Simulation summary

Compound & System & Functional & Remark & Core-level Ni 2p3/2 binding-energy shift (relative to the substrate's own line) [eV] \\
\hline
clean NiSi(010) (Pnma setting, b the shortest axis) & surface Ni atom (bonded to 4 Si, and to Cl of the adsorbate; 0.3 Å above the adsorbate-free surface's top heavy atom; one of 2 alike) beside reacted SnCl4 (split into Cl2Sn (on Ni and Si) and 2 × Cl (on Si)), surface coverage 0.89 nm⁻² & RPBE ΔSCF on r2SCAN+rVV10 geometries & its lab check passed, but had no case like this; the thin slab distorts; the surface is metastable, as it has a lower form; other products may be lower & -0.89 \\